Calculated properties

Within transition-state theory on r2SCAN-D4//ωB97M-V, the gas-phase reaction Cu(thd)2 + HF → CuF(thd) + Hthd (thd: 2,2,6,6-tetramethyl-3,5-heptanedionato) (remark: not checked against measurements; the saddle lies below the separated products; the barrier from the reactants' complex may be much higher) is found to have a log10 k_eff (s⁻¹) per molecule at 100 Pa co-reactant pressure and 200 °C of 2.2, a log10 k_eff (s⁻¹) per molecule at 100 Pa co-reactant pressure and 300 °C of 2.6 and a log10 k_eff (s⁻¹) per molecule at 100 Pa co-reactant pressure and 400 °C of 2.7.
Co(CO)2(NO) + CH4 → CoH(CH3)(CO)2(NO) (gas phase, oxidative addition) was studied in transition-state theory with Eckart tunneling on r2SCAN-D4//ωB97X-D3(BJ) (remark: the same calculation in ωB97M-V missed its lab check on rates; spin-contaminated; may be far slower at low pressure), where its log10 k at 100 °C (high-pressure limit, k in cm³ molecule⁻¹ s⁻¹) equals -25.3, its log10 k at 200 °C (high-pressure limit, k in cm³ molecule⁻¹ s⁻¹) equals -22.7, its log10 k at 300 °C (high-pressure limit, k in cm³ molecule⁻¹ s⁻¹) equals -21.0 and its log10 k at 400 °C (high-pressure limit, k in cm³ molecule⁻¹ s⁻¹) equals -19.8.
Within rev-vdW-DF2, C2H4* → CH2CH* + H* on Ir(111) already carrying 3.9 × 10¹⁴ C adatoms/cm² (slab cell with a surface area of 1.03 nm²) (remark: this method missed its lab check on clean surfaces' barriers; the search may have missed a lower arrangement of the layer) is found to have a forward activation barrier from the adsorbed reactant of 0.45 eV and a ΔEa,app (covered − clean), with gas-phase reference states of 0.42 eV.
Within HSE06 + a hydrogenic model with r2SCAN's band mass, Br incorporated on the N sublattice in hexagonal gallium nitride (remark: the host's gap may be too narrow) is found to have a (2+/+) charge transition level above the VBM of 3.10 eV, a (2+/+) charge transition level below the CBM of 0.11 eV, a (+/0) charge transition level above the VBM of 3.19 eV and a (+/0) charge transition level below the CBM of 0.03 eV.
Within r2SCAN, Co substituting for Al at the (211) twin boundary in θ-CuAl2 (1.36 solute atoms per nm²) (remark: may include another fault beside the boundary) is found to have a smallest distance between an cobalt atom and any aluminum atom of 2.42 Å, a smallest distance between an cobalt atom and any copper atom of 2.67 Å and a solute-induced expansion normal to the boundary (relative to the clean boundary) of -0.05 Å.
Within a collision-limit estimate on ωB97M(2)//PBE0-D3(BJ), the gas-phase reaction InH2I → InHI + H (remark: not checked against measurements) is found to have a log10 of the upper-bound first-order rate constant (s⁻¹) in the high-pressure limit at 200 °C of -14.8, a log10 of the upper-bound first-order rate constant (s⁻¹) in the high-pressure limit at 300 °C of -9.3 and a log10 of the upper-bound first-order rate constant (s⁻¹) in the high-pressure limit at 400 °C of -5.4.
the reaction cyclo[CH2CH2CHCHCH]* → CpH* + H* on Al/Ir-terminated IrAl(110) was studied in r2SCAN+rVV10//rev-vdW-DF2 (remark: the same calculation in rev-vdW-DF2 missed its lab check), where its forward activation barrier from the adsorbed reactant equals 0.74 eV.
Within B3LYP-D4/C-PCM with no outer waters, aqueous-phase [TeO(C2H3O2)(OH)4]− (octahedral, singlet, ligand bound by 1 carboxyl O; ligand, in any protonation state: acetate) is found to have a bond distance d(O–H) for the H with the most positive atomic charge of 0.974 Å, a ZPE correction of 282.1 kJ/mol and a number of atoms coordinated to Te of 6.
Within rev-vdW-DF2//r2SCAN+rVV10, the reaction Zr* + 4 F* + 4 SiCl4(g) → Zr vacancy + ZrCl4(g) + 4 SiFCl3(g) at a top Zr atom (originally bonded to already come out onto the surface, 6.4 Å from its site, and has 6 F) on fluorinated monoclinic ZrO2(-111), with 18.0 F per nm² (in a rebuilt form of the surface, 1.33 nm² cell) (remark: r2SCAN+rVV10 missed its lab check on which materials etch; the surface has many rebuilt forms, and lower ones may exist; the surface is metastable, as it has a lower form) is found to have an overall energy of reaction per atom etched of 0.98 eV.
Within a mean-field microkinetic model on r2SCAN+rVV10//rev-vdW-DF2 (worse than guessing on published processes), thermal ALD of Ni2Si on Ni-terminated δ-Ni2Si(100) (axes b < a < c) from Ni(dmap)2, then SiH3N(CH3)2 (doses: 10 Pa for 2 s then 100 Pa for 10 s, with 5 s purges, dmap: 1-dimethylamino-2-propoxide) (remark: this model missed its lab check; growth from the precursor alone may be false; the model has no sink for the precursor's carbon, so any that stays limits growth; saturation is unsure, as dense layers rebuild the surface; no growth of Ni2Si, with solid SiO2 favoured; that may be false, as this functional puts deposition too far uphill) is found to have a net number of Ni atoms deposited per unit area per cycle at 100 °C of 0.00 atoms/nm², a net number of Si atoms deposited per unit area per cycle at 100 °C of 0.00 atoms/nm², a net number of Ni atoms deposited per unit area per cycle at 200 °C of 0.00 atoms/nm² and a net number of Si atoms deposited per unit area per cycle at 200 °C of 0.00 atoms/nm².
H_i in a-In-Ga-Zn-O (In:Ga:Zn = 2:1:2) (161-atom supercell, sample 5, EF at the CBM, referenced to ½H2) was studied in HISS (remark: a learned potential made the glass; the activation energy is too high, to judge by measurements), where its ΔEf(min) + ΔEm(long-range) for charge state +1 equals 0.54 eV.
Within rev-vdW-DF2//r2SCAN+rVV10, Cl adsorbed on clean W(110), coverage 14.2 nm⁻² (0.85 nm² slab cell) (remark: a rebuilt layer, which a real surface needn't reach; r2SCAN+rVV10 missed its lab check on level shifts) is found to have a Φ of 5.61 eV and a change in work function from the unmodified surface of 0.61 eV.
C trapped at a vacancy in V [Im-3m] (C next to 6 V, including the vacancy's formation, C taken from diamond) was studied in r2SCAN+rVV10 on rescaled r2SCAN geometries (remark: not checked against measurements; run without spin, though r2SCAN would give the crystal moments), where its heat of solution without zero-point correction equals 1.08 eV.
gaseous Ru(dmpd) (name: (2,4-dimethylpentadienyl)ruthenium) was studied in CCSD(T)//ωB97X-D3(BJ) (remark: not checked against measurements), where its IE_v equals 5.68 eV, its adiabatic ionisation energy equals 5.54 eV, its VEA equals 0.53 eV, its adiabatic electron affinity equals 0.66 eV and its vertical detachment energy (VDE) of the anion equals 0.71 eV.
the bond-breaking step that turns adsorbed CH3CHNCH3 into adsorbed CH3CNCH3 plus hydrogen adatom on Al/Rh-terminated RhAl(110) was studied in harmonic transition-state theory on optB88-vdW//rev-vdW-DF2 (remark: the same calculation in rev-vdW-DF2 missed its lab check on barriers), where its 200 °C forward rate constant, log10(k/s⁻¹) equals 11.2, its 300 °C forward rate constant, log10(k/s⁻¹) equals 11.6, its 400 °C forward rate constant, log10(k/s⁻¹) equals 11.9, its log10(k_rev/s⁻¹) at 300 °C, per site at unit coverages equals 6.2 and its log10 γ at 300 °C, γ = reaction probability per gas-surface collision equals 0.0.
an isolated pair of neutral K and Cr atoms (lowest electronic state found, classical scattering by the repulsive part of the potential, by centre-of-mass energy) was studied in scalar-relativistic r2SCAN (remark: not checked against measurements), where its elastic momentum-transfer cross section Qm at 100 eV equals 3.28 Å², its elastic momentum-transfer cross section Qm at 300 eV equals 1.87 Å², its elastic momentum-transfer cross section Qm at 1000 eV equals 0.959 Å² and its elastic momentum-transfer cross section Qm at 3000 eV equals 0.447 Å².
Within HSE06 (partly with r2SCAN force constants) + T-matrix and Boltzmann transport, a La substitutional in diamond (carbon) (1E20 defects/cc, defect charge -1, free-carrier scattering off) (remark: the same calculation in r2SCAN missed its lab check on dopants that give free carriers; from a small supercell, whose images affect the defect strongly) is found to have a κ_lat(200 K) of 498 W/mK, a κ_lat(400 K) of 401 W/mK and a κ_lat(600 K) of 374 W/mK.
A surface N atom (bonded to 2 H and Si, and to Sn of the adsorbate; donating 2 H bonds to N; 0.9 Å below the adsorbate-free surface's top heavy atom) beside intact adsorbed Sn(NMe2)4 on a-Si3N4 with 4.3 NH2/nm² and 4.3 NH/nm² (adsorption density 0.86 nm⁻²) was studied in r2SCAN ΔSCF on r2SCAN+rVV10 geometries (remark: its lab check passed, but had no case like this; one small patch, and a learned potential made the glass; the surface is metastable, as it has a lower form; partly dissociated, with a bond stretched by over 18%; a bond of the surface opens), where its nitrogen 1s ionisation energy referred to the adsorbate-free surface's vacuum level after calibration against a single measured line equals 402.86 eV, its ΔBE(N 1s) vs. the substrate peak equals 1.85 eV, its ΔBE_initial(N 1s) vs. substrate peak equals 1.73 eV and its final-state contribution to the N 1s core-level shift relative to the substrate peak equals 0.12 eV.
An Al-site vacancy in wurtzite aluminum nitride (charge -2, spin 1/2, about Cs symmetry, nucleus: Al with 4 N at 1.80 to 1.93 Å, 4.98 Å from the atom with the most spin, mean of 2 alike) was studied in DD-PBE0 on HSE06 geometries, where its aluminum-27 nuclear quadrupole coupling eQV_zz/h equals -9.88 MHz and its N↑ − N↓ in the atom's Voronoi cell equals 0.001 electrons.
a pair of neutral Cl and Ru atoms in vacuum (lowest-energy state found, with respect to the isolated atoms) was studied in scalar-relativistic r2SCAN (remark: not checked against measurements), where its interaction energy at a separation of 0.6 Å equals 779.1 eV, its interaction energy at a separation of 0.7 Å equals 473.1 eV, its interaction energy at a separation of 0.8 Å equals 290.0 eV, its interaction energy at a separation of 0.9 Å equals 174.2 eV, its interaction energy at a separation of 1 Å equals 105.6 eV and its interaction energy at a separation of 1.1 Å equals 64.79 eV.
The reaction O-H* + TiCl4 → O-TiCl3* + HCl (first ligand exchange) on amorphous Ta2O5 with 4.7 OH groups per square nanometer (in-plane supercell area 1.27 nm²) was studied in r2SCAN+rVV10 (remark: one patch of a glass that a learned potential made), where its transition-state interatomic distance of the H–Cl bond made in the reaction equals 1.68 Å, its transition-state interatomic distance of the Ti–O bond made in the reaction equals 1.82 Å, its R(O-H) in the transition-state geometry, bond broken equals 1.10 Å, its R(Ti-Cl) in the transition-state geometry, bond broken equals 3.12 Å and its lower bound on the imaginary mode frequency at the first-order saddle point equals 101 cm^-1.
The reaction pyrrole → C4H4N* + H* (by C-H scission, with the H going to the surface's N) on clean TiN(100) (in-plane cell area 1.16 nm²) was studied in r2SCAN+rVV10 (remark: not checked against measurements; its electronic state is in doubt), where its energy of the adsorbed products relative to the separated reactants equals 0.30 eV.
Within RPBE, interstitial F in Co [Fm-3m] (ferromagnetic, another low site, F next to 6 Co, 1.78 Å from the nearest ideal Co site) is found to have a q_Bader(F) of -0.78 e, a fluorine atomic volume V from Bader partitioning of 7.7 Å³, an atomic magnetic moment of fluorine of 0.14 μ_B and a total magnetic moment difference M_defect − M_perfect of 0.2 μ_B.
oxygen vacancy occupied by one hydrogen atom in amorphous InGaZnO4 (quench rate 270 K/ps) (averaged over sites) was studied in HISS + transition-state theory with r2SCAN prefactors (remark: a learned potential made the glass; not checked against measurements; in r2SCAN it would probably ionise first at some sites), where its log10 of the rate in Hz at 100 °C for the lowest-barrier hop that takes H off a metal and into a hydroxyl, charge +1 equals -6.8, its log10 of the rate in Hz at 250 °C for the lowest-barrier hop that takes H off a metal and into a hydroxyl, charge +1 equals -1.0 and its log10 of the rate in Hz at 400 °C for the lowest-barrier hop that takes H off a metal and into a hydroxyl, charge +1 equals 2.2.
Within r2SCAN, Pca2₁ ZrO2 with 6.25% Ti on the cation sites (Zr30Ti2O64 SQS (one configuration), (111) film, in-plane strain -2% biaxial, single domain, long axis labelled 1, polarization axis labelled 3 with its sense taken from the fluorite parent) (remark: not checked against measurements) is found to have a C11 of 386 GPa, a C22 of 390 GPa, a C33 of 374 GPa, a C23 of 126 GPa, a C13 of 113 GPa and a C12 of 153 GPa.
Within r2SCAN+rVV10//rev-vdW-DF2, the reaction Rh(hfac)(CO)2* → Rh(CF3C(O)CC(CF3)O)(CO)2* + H* on Rh(211) (hfac: hexafluoroacetylacetonate) (remark: this method puts whole depositions too far uphill; the slab's lower magnetic state isn't used) is found to have a surface reaction energy ΔE, each adsorbate in its own cell of -0.10 eV.
HexSH adsorbed on bare Ru(0001) (adsorbed as the whole molecule, 0.99 per square nanometre) was studied in vdW-DF2 (remark: at best metastable, as a reacted form is lower in r2SCAN+rVV10), where its shortest S_ads–Ru_surf bond distance equals 2.44 Å.
orthorhombic hafnium digermanide [Cmcm, no. 63] (r²SCAN geometry, c < a < b setting) was studied in r2SCAN with spin–orbit coupling + Boltzmann transport with a constant relaxation time (remark: the same calculation in r2SCAN missed its lab check on Hall coefficients for a constant mean free path; so anisotropic that a polycrystal's value can lie far from the mean), where its 295 K ordinary Hall coeff. (low field, B along a, − for electrons, + for holes) equals -22.5 ×10⁻¹⁰ m³/C, its ordinary low-field Hall coefficient RH for B ∥ b at 295 K (negative for electrons) equals -4.78 ×10⁻¹⁰ m³/C, its initial slope dρ_H/dB of the ordinary Hall resistivity at 295 K for B ∥ c (negative if electron-like) equals -25.7 ×10⁻¹⁰ m³/C and its ordinary ⟨RH⟩ (295 K, B → 0, orientation average) equals -17.7 ×10⁻¹⁰ m³/C.
Within DD-PBE0 on HSE06 geometries, an Au substitutional neighboring an Al substitutional in diamond cubic silicon [Fd-3m, no. 227] (charge +1, spin 1/2, about Cs symmetry, nucleus: Si with 3 Si at 2.33 to 2.37 Å and 1 Au at 2.45 Å, 4.12 Å from the atom with the most spin, mean of 2 alike) (remark: rough, as it's sensitive to the k-mesh; the isotropic part lacks core polarization) is found to have an A_iso(²⁹Si) of -11.3 MHz and an A_dip(²⁹Si) (A∥ = A_iso + 2A_dip) of -7.89 MHz.
gaseous Se(OH)2 was studied in PBE0-D3(BJ), where its central-atom-to-ligand Se-O distance equals 1.783 Å, its central Se atomic charge from intrinsic atomic orbitals equals 0.67 e and its Bader charge of the central Se atom equals 0.97 e.
N on O's site in amorphous Ga-Zn oxide (Ga:Zn = 1:5) (at an O site originally bonded to Ga at 1.82 Å, Ga at 1.84 Å, Zn at 1.98 Å, Fermi level at the conduction band minimum, against ½N2 and ½O2) was studied in DD-PBE0 (remark: a learned potential made the glass; not checked against measurements, and a related check on crystals missed; a single hole may be bound too weakly; one site in one model), where its formation energy of the defect in the 0 charge state equals 4.75 eV.
Within HSE06 on r2SCAN geometries, a Zn atom (bonded to 4 O; 3.34 Å from the defect) at an O vacancy (charge 0; the missing O was bonded to 2 In and 2 Zn; nearest metals Zn at 1.5 Å, In at 1.9 Å, In at 2.4 Å, Zn at 2.6 Å and Zn at 3.0 Å) in amorphous In-Zn-O with In:Zn = 1:3 (remark: such values missed their lab check; a learned potential made the glass; it may ionize in a larger cell; includes a lasting rearrangement of the glass) is found to have a ⁶⁷Zn quadrupole coupling C_Q (eQV_zz/h) of 22.0 MHz.